With r2SCAN with HSE06 band edges, we obtain for V on InGaAs2(110) (remark: this method failed a lab check: a barrier's change between two contacts on one III–V crystal; this method failed a lab check: a barrier's change between two nitrides or other such compounds on Si or Ge) an electron injection barrier of 0.00 eV and a hole injection barrier of 0.52 eV.
Calculations on Pt2Te3 (0001) [R-3m]/Si (111) [Fd-3m] with r2SCAN+rVV10 with HSE06 band edges (remark: this method failed a lab check: a barrier's change between two metals on one substrate) yield an electron injection barrier of 0.52 eV and a hole injection barrier of 0.59 eV.
Calculations on NbRh on a SiGe (110) substrate with r2SCAN with HSE06 band edges (remark: this method failed its lab check) yield an electron injection barrier of 0.71 eV and a hole injection barrier of 0.33 eV.
With r2SCAN+rVV10 with HSE06 band edges, we obtain for the La-terminated X1 oxyorthosilicate-structured La2SiO5 (010)–Ni (001) interface an electron injection barrier of 2.47 eV.
Calculations on ScB12 on diamond(111) with r2SCAN with HSE06 band edges (remark: this method failed its lab check) yield an electron injection barrier of 4.71 eV and a hole injection barrier of 0.58 eV.
Calculations on Eu on a ZnTe (110) substrate with r2SCAN with HSE06 band edges (remark: this method failed a lab check: a barrier's change between two contacts on one III–V crystal; this method failed a lab check: a barrier's change between two nitrides or other such compounds on Si or Ge) yield an electron injection barrier of 0.78 eV and a hole injection barrier of 1.18 eV.
Calculations on PdTe (10-10) [P63/mmc]/WSe2 (0001) [P63/mmc] with r2SCAN+rVV10 with HSE06 band edges (remark: this method failed a lab check: a barrier's change between two metals on one substrate) yield an electron injection barrier of 1.10 eV and a hole injection barrier of 0.32 eV.
Calculations on the wurtzite-structured GaN (11−20)–Al (111) interface with r2SCAN+rVV10 with HSE06 band edges yield an electron injection barrier of 0.98 eV. As measured, Al on GaN has a Schottky barrier for electrons of 0.8 eV (n-type, chemically cleaned, air-exposed, SXPS).
With r2SCAN+rVV10 with HSE06 band edges, we obtain for TiAl (001) [P4/mmm]/HfSiO4 (100) [I41/amd] (remark: this method failed a lab check: a barrier's change between two metals on one substrate) an electron injection barrier of 2.28 eV and a hole injection barrier of 5.01 eV.
With r2SCAN with HSE06 band edges, we obtain for ScRh3 on a CdZnTe2 (001) substrate (remark: this method failed its lab check) an electron injection barrier of 0.48 eV and a hole injection barrier of 0.99 eV.
With r2SCAN with HSE06 band edges, we obtain for WSi2 on N-terminated diamond(001) (remark: this method failed its lab check) an electron injection barrier of 3.14 eV and a hole injection barrier of 2.16 eV.
With r2SCAN with hybrid band edges, we obtain for amorphous Y0.8Mg0.2O1.4 on GaN (remark: a learned potential made the glass; this method failed a lab check: barrier for electrons) a CBO (barrier for electrons) of 1.629 eV.
With r2SCAN with HSE06 band edges, we obtain for Ag3In on 4H-SiC(000-1) (remark: this method failed its lab check) an electron injection barrier of 2.97 eV and a hole injection barrier of 0.16 eV.
With r2SCAN+rVV10 with HSE06 band edges, we obtain for TbAs (100) [Fm-3m]/HfO2 (111) [P21/c] (remark: this method failed a lab check: a barrier's change between two metals on one substrate; 4f levels left out) an electron injection barrier of 1.53 eV and a hole injection barrier of 4.13 eV.
With HSE, we obtain for Si(111)/Y3Si5(0001) heterointerface with In atoms occupying Si sites (sheet concentration of 1.3×10¹⁴ atoms/cm²) (remark: a nearly equal site gives another shift; an idealized interface; the same calculation in r2SCAN failed its lab check) a barrier height for electrons (Φ_B,n) of 0.44 eV and a p-type SBH of 0.71 eV.
Calculations on VRh3 (111) [Pm-3m]/SnS2 (0001) [P-3m1] with r2SCAN+rVV10 with HSE06 band edges (remark: this method failed a lab check: a barrier's change between two metals on one substrate) yield an electron injection barrier of 0.72 eV and a hole injection barrier of 1.57 eV.
Calculations on the orthorhombic perovskite-structured YAlO3 (100)–Zn (0001) interface with r2SCAN+rVV10 with HSE06 band edges yield an electron injection barrier of 3.11 eV.
With r2SCAN with hybrid band edges, we obtain for GaAs with a Zr0.4Si0.6O2 overlayer (remark: a learned potential made the glass; this method failed its lab check) a CBO (barrier for electrons) of 2.834 eV and a VBO (barrier for holes) of 3.685 eV.
With r2SCAN+rVV10 with HSE06 band edges, we obtain for Zn (0001) [P63/mmc]/Ag2O (110) [Pn-3m] (remark: this method failed a lab check: a barrier's change between two metals on one substrate) an electron injection barrier of 0.24 eV and a hole injection barrier of 0.79 eV.
With HSE, we obtain for Zn in place of In at the interface of TiN(001) on InP(001) (1.43×10¹⁴ per cm²) (remark: a nearly equal site gives another shift; the Fermi level reaches a band edge; an idealized interface; the same calculation in r2SCAN failed its lab check on Si and Ge) a barrier height for electrons (Φ_B,n) of 0.75 eV and a p-type SBH of 0.60 eV.
Calculations on C in place of Ge or Si at the interface of C49-TiSi2(010) on Si0.5Ge0.5(001) (1.62×10¹⁴ per cm²) with r²SCAN (remark: another sort of site lies lower; a lone dopant may differ; an idealized interface; this method failed its lab check) yield a barrier height for electrons (Φ_B,n) of 0.36 eV and a p-type SBH of 0.23 eV.
Calculations on LaCd (111) [Pm-3m]/Li2CN2 (101) [I4/mmm] with r2SCAN+rVV10 with HSE06 band edges (remark: this method failed a lab check: a barrier's change between two metals on one substrate) yield an electron injection barrier of 1.42 eV and a hole injection barrier of 3.50 eV.
Calculations on HfSn on an AlGaN2 (000-1) substrate with r2SCAN with HSE06 band edges (remark: this method failed its lab check) yield an electron injection barrier of 1.74 eV and a hole injection barrier of 2.44 eV.
Calculations on the wolframite-structured InTaO4 (−111)–Sn (100) interface with r2SCAN+rVV10 with HSE06 band edges yield an electron injection barrier of 1.75 eV.
With r2SCAN+rVV10 with HSE06 band edges, we obtain for ThNi2 (10-11) [P6/mmm]/Cu2CdSiSe4 (010) [Pmn21] (remark: this method failed a lab check: a barrier's change between two metals on one substrate) an electron injection barrier of 0.39 eV and a hole injection barrier of 1.18 eV.
With r2SCAN with HSE06 band edges, we obtain for Ca5Ag3 on a Ge (001) substrate (remark: this method failed its lab check) an electron injection barrier of 0.20 eV and a hole injection barrier of 0.45 eV.
Calculations on Si(001)/Sc3Si5(11-20) heterointerface with In atoms occupying Si sites (sheet concentration of 1.12×10¹⁴ atoms/cm²) with r²SCAN (remark: an idealized interface; this method failed its lab check) yield a barrier height for electrons (Φ_B,n) of 0.20 eV and a p-type SBH of 0.57 eV.
Calculations on Zr3Te (100) [I-4]/Ga2AsP (100) [P-4m2] [zincblende (110)] with r2SCAN+rVV10 with HSE06 band edges (remark: this method failed a lab check: a barrier's change between two metals on one substrate) yield an electron injection barrier of 0.86 eV and a hole injection barrier of 0.90 eV.
With r2SCAN with HSE06 band edges, we obtain for LaSi on a BeTe (110) substrate (remark: this method failed a lab check: a barrier's change between two contacts on one III–V crystal; this method failed a lab check: a barrier's change between two nitrides or other such compounds on Si or Ge) an electron injection barrier of 1.52 eV and a hole injection barrier of 0.89 eV.
With r2SCAN+rVV10 with HSE06 band edges, we obtain for ScAl3 (110) [Pm-3m]/CuGaTe2 (110) [I-42d] (remark: this method failed a lab check: a barrier's change between two metals on one substrate) an electron injection barrier of 0.82 eV and a hole injection barrier of 0.38 eV.
Calculations on Fm-3m NbC(100) on Pa-3 ZnSe2(100) with r2SCAN+rVV10 with HSE06 band edges (remark: this method failed a lab check: a barrier's change between two metals on one substrate) yield an electron injection barrier of 0.57 eV and a hole injection barrier of 1.09 eV.
Calculations on α-FeSi2 on a 4H-SiC (000-1) substrate with r2SCAN with HSE06 band edges (remark: this method failed its lab check) yield an electron injection barrier of 1.14 eV and a hole injection barrier of 2.00 eV.